DFT results

ZrRuAl₃ (space group Pm3̄m); DFT-r2SCAN; R at λ = 450 nm 50 %; R at λ = 550 nm 47 %; R at λ = 633 nm 52 %; R at λ = 650 nm 52 %
LaB₆ (space group Pm3̄m); DFT-r2SCAN; R at λ = 450 nm 26 %; R at λ = 550 nm 24 %; R at λ = 633 nm 10 %; R at λ = 650 nm 7 %
Y4PdAu3 (space group Pmm2); DFT-r2SCAN; R at λ = 450 nm 44 %; R at λ = 550 nm 54 %; R at λ = 633 nm 60 %; R at λ = 650 nm 61 %
TaNb6Mo5 (space group Cmmm); DFT-r2SCAN; R at λ = 450 nm 58 %; R at λ = 550 nm 56 %; R at λ = 633 nm 58 %; R at λ = 650 nm 59 %
Hf₂MnCu (space group Fm3̄m); DFT-r2SCAN; R at λ = 450 nm 44 %; R at λ = 550 nm 53 %; R at λ = 633 nm 57 %; R at λ = 650 nm 57 %
Ti4GaAl (space group C2/m); DFT-r2SCAN; R at λ = 450 nm 54 %; R at λ = 550 nm 55 %; R at λ = 633 nm 54 %; R at λ = 650 nm 54 %
Sc₈CTe₃S₃ (space group R3̄m); DFT-r2SCAN; R at λ = 450 nm 31 %; R at λ = 550 nm 32 %; R at λ = 633 nm 38 %; R at λ = 650 nm 40 %
Ca₂Ag₂In (space group Immm); DFT-r2SCAN; R at λ = 450 nm 63 %; R at λ = 550 nm 70 %; R at λ = 633 nm 71 %; R at λ = 650 nm 72 %